According to ωB97X-D3(BJ), the product adduct in the gas-phase ligand-exchange reaction of MoH2Cl2 with AlH3 to give MoH3Cl and AlH2Cl (triplet) has a Mo–Cl separation for the bond that undergoes scission in the reaction of 4.08 Å, a Mayer bond order of the Mo–Cl bond broken in the reaction of 0.03, an Al–H separation for the bond that undergoes scission in the reaction of 2.16 Å, a Mayer bond order of the Al–H bond broken in the reaction of 0.13, a Mo–H separation for the bond created by the reaction of 1.66 Å and a Mo-H Mayer bond order (bond formed by the reaction) of 0.80.